[SevenNet-l3i5 (machine-learned potential)] ZnCd3SSeTe2 in Pm: transverse sound velocity v_t of the polycrystalline aggregate = 1.666 km/s, elastic-constant Debye temperature T_D = 178.9 K
[SevenNet-l3i5 (machine-learned potential)] monoclinic Ca2Rh2Fe2As3P in C2: transverse sound velocity v_t of the polycrystalline aggregate = 2.361 km/s, elastic-constant Debye temperature T_D = 307.7 K
[PET-OMat-S (machine-learned potential)] tetragonal Ir2Ni5Pt7Ag2 in I-42m: transverse sound velocity v_t of the polycrystalline aggregate = 2.022 km/s, elastic-constant Debye temperature T_D = 278.5 K
[SevenNet-l3i5 (machine-learned potential)] monoclinic MgCd2Zn5O8 in Pm: transverse sound velocity v_t of the polycrystalline aggregate = 2.426 km/s, elastic-constant Debye temperature T_D = 342.9 K
[MACE-MPA-0 (machine-learned potential)] cubic HfU3N4 in Pm-3m: transverse sound velocity v_t of the polycrystalline aggregate = 2.481 km/s, elastic-constant Debye temperature T_D = 345.6 K
[MACE-MPA-0 (machine-learned potential)] orthorhombic Ru3Co3Rh2 in Pmm2: transverse sound velocity v_t of the polycrystalline aggregate = 3.406 km/s, elastic-constant Debye temperature T_D = 482.0 K
[SevenNet-0 (machine-learned potential)] Zr4HfTaMo2C8 in C2/m: transverse sound velocity v_t of the polycrystalline aggregate = 3.675 km/s, elastic-constant Debye temperature T_D = 532.4 K
[MACE-MPA-0 (machine-learned potential)] orthorhombic Sr4SiGeO8 in Cmmm: transverse sound velocity v_t of the polycrystalline aggregate = 3.813 km/s, elastic-constant Debye temperature T_D = 536.6 K
[DFT-PBEsol] monoclinic Ag2Ga2GeO6 in C2/m: transverse sound velocity v_t of the polycrystalline aggregate = 2.435 km/s, elastic-constant Debye temperature T_D = 350.2 K
[PET-OMAD-S (machine-learned potential)] cubic HfNb3Rh12 in Im-3m: transverse sound velocity v_t of the polycrystalline aggregate = 3.342 km/s, elastic-constant Debye temperature T_D = 455.4 K
[PET-MAD-S 1.6 (machine-learned potential)] triclinic Ag2ZnAsSe3S in P1: transverse sound velocity v_t of the polycrystalline aggregate = 1.356 km/s, elastic-constant Debye temperature T_D = 157.0 K
[DFT-PBEsol] rhombohedral Mg3ZnGe2O8 in R-3m: transverse sound velocity v_t of the polycrystalline aggregate = 4.393 km/s, elastic-constant Debye temperature T_D = 672.7 K
[PET-MAD-S 1.6 (machine-learned potential)] monoclinic Hg8Zn4Se6Te3S3 in Cm: transverse sound velocity v_t of the polycrystalline aggregate = 1.501 km/s, elastic-constant Debye temperature T_D = 166.0 K
[EAM (force field)] orthorhombic Ti6W3CoNi2 in Cmmm: transverse sound velocity v_t of the polycrystalline aggregate = 2.674 km/s, elastic-constant Debye temperature T_D = 357.0 K
[DFT-PBEsol] tetragonal Cs4Zn3CdAs4 in I-42m: transverse sound velocity v_t of the polycrystalline aggregate = 1.609 km/s, elastic-constant Debye temperature T_D = 173.5 K
[DFT-PBEsol] CaAlGeO4F in C2/c: transverse sound velocity v_t of the polycrystalline aggregate = 3.836 km/s, elastic-constant Debye temperature T_D = 565.1 K
[DFT-PBEsol] monoclinic Zr4Ta2Si5 in C2/m: transverse sound velocity v_t of the polycrystalline aggregate = 2.566 km/s, elastic-constant Debye temperature T_D = 319.6 K
[MACE-MPA-0 (machine-learned potential)] orthorhombic Ti3Ir2NiGa2Si in Amm2: transverse sound velocity v_t of the polycrystalline aggregate = 2.631 km/s, elastic-constant Debye temperature T_D = 359.5 K
[MACE-MPA-0 (machine-learned potential)] Ni6SiGe in Fm-3m: transverse sound velocity v_t of the polycrystalline aggregate = 3.245 km/s, elastic-constant Debye temperature T_D = 484.0 K
[PET-MAD-S 1.6+D3(BJ) (machine-learned potential)] monoclinic Ba2SrAu2Zn2As4 in C2/m: transverse sound velocity v_t of the polycrystalline aggregate = 2.102 km/s, elastic-constant Debye temperature T_D = 238.0 K
[MACE-MPA-0 (machine-learned potential)] tetragonal Pd4CuNiIn6 in I4/mmm: transverse sound velocity v_t of the polycrystalline aggregate = 1.522 km/s, elastic-constant Debye temperature T_D = 198.0 K
[MACE-MPA-0 (machine-learned potential)] trigonal Cd6Zn6S9TeSe2 in P31m: transverse sound velocity v_t of the polycrystalline aggregate = 2.073 km/s, elastic-constant Debye temperature T_D = 238.2 K
[PET-OMat-S (machine-learned potential)] monoclinic Ag2Ga4As2Se3S in C2: transverse sound velocity v_t of the polycrystalline aggregate = 2.125 km/s, elastic-constant Debye temperature T_D = 243.3 K
[DFT-PBEsol] monoclinic InGaLu2O6 in C2/m: transverse sound velocity v_t of the polycrystalline aggregate = 3.019 km/s, elastic-constant Debye temperature T_D = 448.8 K